Calculated properties

Formula, System, Functional, Remark, Result
amorphous In-Ga-Zn oxide (In:Ga:Zn = 1:4:1), "Ga atom (bonded to 5 O at 1.86 to 2.07 Å), defect-free, quenched sample 7", HSE06 on r²SCAN geometries, such values missed their lab check; a learned potential made the glass, ⁷¹Ga C_Q -14.9 MHz
non-crystalline Ga2O3, "Ga atom (bonded to 5 O; to 4 O without the defect; 3.66 Å from the defect) at an O vacancy holding two H (charge +2; as one H on metal and a hydroxyl; the missing O was bonded to 3 Ga; nearest metals Ga at 1.7 Å, Ga at 2.1 Å, Ga at 2.9 Å, Ga at 3.3 Å and Ga at 3.4 Å)", r2SCAN, such values missed their lab check; a learned potential made the glass, ⁷¹Ga C_Q -26.3 MHz; η (EFG) 0.14
a-InGaO (In:Ga = 2:1), "Ga atom (bonded to 5 O; 3.78 Å from the defect) at interstitial H (charge +1; as a hydroxyl; nearest metals Ga at 2.4 Å, In at 2.6 Å, Ga at 2.7 Å, In at 2.7 Å and Ga at 2.8 Å)", HSE06 on r²SCAN geometries, such values missed their lab check; a learned potential made the glass, ⁷¹Ga C_Q 8.4 MHz
a-GaZnO (Ga:Zn = 1:1), "Ga atom (bonded to 4 O; 3.67 Å from the defect) at interstitial H (charge +1; as a hydroxyl; nearest metals Zn at 2.2 Å, Ga at 2.3 Å, Zn at 2.4 Å, Zn at 2.6 Å and Ga at 2.6 Å)", LAK on r²SCAN geometries, "such values missed their lab check; a learned potential made the glass; the sign means little, as η is near 1", ⁷¹Ga C_Q -12.6 MHz